First-principles data

According to LDA+U, a sheet of FePd2O6 (P-31m) (2 layers) has a work function φ of 7.47 eV. According to r²SCAN, a neutral vacant oxygen site in cubic CaLa2O4 (#227) (28 atoms per supercell) has a calculated widest DOS gap near the Fermi level EF of 3.257 eV and a calculated energy gap between occupied and unoccupied states of 0.607 eV. At the BLYP level, monoclinic Sr4PSe2 (#11) shows a density of states N(E) averaged over approximately EF ± 0.4 eV of 0.433 states/eV per atom. According to GGA-PBEsol, orthorhombic Ni5Au (#65) has a cell parameter a of 3.590 Å, a cell length b of 10.72 Å, a c lattice constant of 3.591 Å, a theoretical density of 11.79 g cm⁻³, an average nearest-neighbour interatomic distance of 2.463 Å and a mean bond length at the Au site for 12-fold coordination of 2.571 Å. According to PET-OMat-S (machine-learned potential), tetragonal ScAuAg (#129) has a GH of 42.04 GPa, a Hill-averaged Young's modulus of 110.2 GPa, a C11 of 120.4 GPa, a C12 of 88.60 GPa, a C13 of 68.31 GPa and a C33 of 185.4 GPa. According to DFT-LDA, tetragonal Ta2Ru3(110) surface (#139) (slab thickness = 4.5 Å) has a work function φ of 4.42 eV. According to TM, a substitutional platinum impurity at the palladium site (next to 8 Zr) in tetragonal ordered Hf0.5Zr1.5Pd (#99) (on 1 of 8 sublattice sites) has a density of states N(E) averaged over approximately EF ± 0.4 eV of 0.705 states/eV per atom. At the r²SCAN level, a substitutional sulfur impurity at the nitrogen site (next to 2 Al, 3 In and 1 Sc) in monoclinic ScIn2AlN4 (#10) (on 1 of 16 sublattice sites) shows a cell parameter a of 5.629 Å, a cell length b of 3.197 Å, a c lattice constant of 5.672 Å, a mean dopant-site bond length (CN = 6) of 2.491 Å and a change in cell volume per atom of 5.733 %. At the PET-OMat-S (machine-learned potential) level, a neutral vacant germanium site (site 1 of 4) in hexagonal ScMn6GaGe5 (#187) (39-atom cell, μi = μi(pure element)) shows an energy of formation of 2.74 eV. According to MS0, rhombohedral Mg3Hf2(11-20) surface (#166) (slab thickness = 11.1 Å) has a calculated band gap Eg of 0.00 eV. At the BEEF-vdW level, hexagonal Ti3Ni3Ge2Si(10-10) surface (#189) (slab thickness = 10.7 Å) (remark: doubtful: it includes the strain energy of another functional's geometry) shows a γ_surf of 2.18 J/m^2. At the PET-OMat-S (machine-learned potential) level, a neutral cobalt antisite on the nickel site in orthorhombic RhCo5Ni2 (#59) (32-atom cell, μi = μi(pure element)) shows an energy of formation of 0.05 eV. At the HSE level, rhombohedral BaSr2Lu4O9 (#146) shows a heat of formation of -3.35 eV per atom. According to r²SCAN, orthorhombic La4Y4Sn3GeO2 (#38) has a heat of formation of -1.59 eV per atom. At the GGA-PBEsol level, cubic Rh4InSe8(001) surface (#216) (slab thickness = 15.8 Å) shows a calculated band gap Eg of 0.00 eV. According to r²SCAN, a neutral B interstitial in MgY3Pd4 (P4/mmm) (32-atom cell) has a largest displacement magnitude among host-lattice atoms of 0.295 Å. According to HSE, rhombohedral PbTaNbV2O11 (#160) has a theoretical density of 5.125 g cm⁻³, an average nearest-neighbour interatomic distance of 1.791 Å, a cell parameter a of 5.555 Å, a c lattice constant of 27.60 Å, a mean bond length at the Ta site for 6-fold coordination of 1.965 Å and a mean bond length at the Nb site for 6-fold coordination of 1.990 Å. According to GGA-PBEsol, orthorhombic RbKCdSn (#38) (remark: doubtful: the gap is so narrow that the bands may be crossed or inverted) has a calculated band gap Eg of 0.07 eV. At the MACE-MPA-0+D3(BJ) (machine-learned potential) level, sulvanite (Cu3VS4) shows a heat of formation of -0.60 eV per atom. According to rVV10, a nanosheet of tetragonal Cu2CrS4 (#111) (3-layer slab) has a CBM depth below vacuum of 5.27 eV. According to MACE-MPA-0 (machine-learned potential), cubic ScHfRuCo(110) surface (#216) (slab thickness = 8.9 Å) has a γ_surf of 1.83 J/m^2. According to r²SCAN, the neutral nitrogen interstitial in monoclinic Hf3CuZn8 (#8) (36 atoms per supercell) has a largest displacement magnitude among host-lattice atoms of 0.403 Å. At the LAK level, a nanosheet of CdCl2-type NiO2 (3-layer slab) shows an ionization energy of 8.82 eV. According to r²SCAN, a substitutional cobalt impurity at the rhodium site in a sheet of RhAlCl6 (on 1 of 4 sublattice sites) has a CBM depth below vacuum of 5.48 eV. According to HSE, a neutral vacant zirconium site in trigonal Zr3IrGa5 (#157) (27-atom cell, μi = μi(pure element)) (remark: doubtful: it includes the strain energy of another functional's geometry) has an energy of formation of 2.67 eV. According to GGA-PBEsol, a substitutional tellurium impurity at the arsenic site in orthorhombic ordered GaP0.75As0.25 (#17) (on 1 of 4 sublattice sites) (remark: doubtful) has a substitution energy of 1.15 eV. According to r²SCAN, a neutral vacant tungsten site in tetragonal WO3 (#113) (32 atoms per supercell) has a mean radial shift ⟨Δr⟩ of the defect's first neighbours (negative if inward) of -0.338 Å and a largest displacement magnitude among host-lattice atoms of 2.268 Å. At the r²SCAN level, a neutral nickel antisite on the tantalum site in cubic TaNi5 (#216) (24 atoms per supercell) (remark: doubtful) shows a net spin magnetisation per cell of 6.619 μ_B and a largest local magnetic moment (spin contribution) of 0.987 μ_B. At the HSE level, cubic YRhPdZn(110) surface (#216) (slab thickness = 6.8 Å) (remark: doubtful: it includes the strain energy of another functional's geometry) shows a γ_surf of 1.17 J/m^2. At the HSE level, tetragonal Y3Ni2Zn(101) surface (#123) (slab thickness = 9.7 Å) shows a work function φ of 3.43 eV. At the HSE level, Sr2CaIr (Pnma) shows a density of states N(E) averaged over approximately EF ± 0.4 eV of 0.442 states/eV per atom. At the r2SCAN+rVV10 level, tetragonal Zr2CoNiSb2(110) surface (#122) (slab thickness = 8.5 Å) shows a γ_surf of 1.63 J/m^2.